* GeSiN$_2$O (No. 8): LDA calculated largest eigenvalue gap in the neighborhood of the Fermi level 3.658 eV, calculated HOMO-LUMO energy gap ΔE$_{HL}$ 3.658 eV
* ordered Ge$_{0.625}$Si$_{0.375}$ (No. 156): r2SCAN calculated largest eigenvalue gap in the neighborhood of the Fermi level 0.368 eV, calculated HOMO-LUMO energy gap ΔE$_{HL}$ 0.368 eV
* AlGa$_4$PAs$_4$ (No. 8), neutral P-on-As antisite defect (site 1 of 4), supercell of 30 atoms: HSE06@PBE calculated largest eigenvalue gap in the neighborhood of the Fermi level 1.660 eV, calculated HOMO-LUMO energy gap ΔE$_{HL}$ 1.660 eV
* Mg$_6$S$_3$SeTe$_2$ (No. 25), neutral missing Mg atom (site 5 of 6), supercell of 24 atoms: HSE06 (remark: doubtful: the moment doesn't fit the electron count, so bands are partly filled on this k-mesh) calculated largest eigenvalue gap in the neighborhood of the Fermi level 2.190 eV, calculated HOMO-LUMO energy gap ΔE$_{HL}$ 0.000 eV, total spin moment m$_s$ of the cell 1 Bohr magnetons, largest atomic spin magnetic moment 0.176 Bohr magnetons